According to RPBE//rev-vdW-DF2, the reaction Cu(dmap)* + H* → Cu* + Hdmap* on Al/Cu-terminated θ-CuAl2(101) (Hdmap: 1-dimethylamino-2-propanol, dmap: 1-dimethylamino-2-propoxide) (remark: the surface itself rearranges; only an estimate, as no saddle converged) has an activation barrier from the separately adsorbed reactants of 1.52 eV. At the optB88-vdW//rev-vdW-DF2 level, the reaction Ta((CH3)3CN)(N(CH3)2)2(NH)* + H* → Ta((CH3)3CN)(N(CH3)2)(NH)* + HN(CH3)2* on N-terminated ε-TaN(10-11) (remark: the same calculation in rev-vdW-DF2 missed its lab check) shows an activation barrier from the separately adsorbed reactants of 2.10 eV. At the r²SCAN+rVV10//rev-vdW-DF2 level, the step H₂* + F* → HF* + H* on Rh(111) with a preadsorbed F coverage of 11.9 nm⁻² (1.01 nm² cell) (remark: the same calculation in rev-vdW-DF2 missed its lab check on clean surfaces' barriers; the slab's lower magnetic state isn't used) shows an activation barrier from the separately adsorbed reactants of 0.27 eV. At the rev-vdW-DF2 level, the reaction Mo(N(CH3)2)4* + H* → Mo(N(CH3)2)3* + HN(CH3)2* on Mo(321) precovered with 10.8 H per nm² (1.67 nm² cell) (remark: this method missed its lab check on clean surfaces' barriers; only an estimate, as no saddle converged) shows an activation barrier from the separately adsorbed reactants of 1.02 eV. At the rev-vdW-DF2 level, the Langmuir–Hinshelwood step Ru(CH₂CHCHCH₂)(CO)₃* + O* → Ru(CH₂CHCHCH)(CO)₃* + OH* on the (0001) surface of Ru precovered with 10.1 O per nm² (1.59 nm² cell) (remark: this method missed its lab check on clean surfaces' barriers; a ligand is bound by another atom than usual) shows an activation barrier from the separately adsorbed reactants of 1.72 eV. At the rev-vdW-DF2 level, the reaction CHCCCHO* + O* → CHCCCO* + OH* on Ir(100) (remark: this method missed its lab check) shows an activation barrier from the separately adsorbed reactants of 1.13 eV. According to RPBE//rev-vdW-DF2, Al(CH₃)₃Cl* + NiCl* -> Al(CH₃)₂Cl* + Ni(CH₃)Cl* on Al-terminated Ni₂Al₃ (101̄1) (remark: the barrier may be far too high, as the path may not begin at the reactant's lowest pose; only an estimate, as no saddle converged) has an activation barrier from the separately adsorbed reactants of 2.05 eV. At the optB88-vdW//rev-vdW-DF2 level, the reaction Rh(acac)2* + H* → Rh(acac)* + Hacac* on Al/Rh-terminated RhAl(110) (Hacac: acetylacetone (enol), acac: acetylacetonate) (remark: the same calculation in rev-vdW-DF2 missed its lab check; the saddle is only one stage's, and another may be higher; a lower path, on which other bonds change too, may exist; the barrier may be far too high, as the path may not begin at the reactant's lowest pose; DFT didn't follow the whole path) shows an activation barrier from the separately adsorbed reactants of 1.66 eV.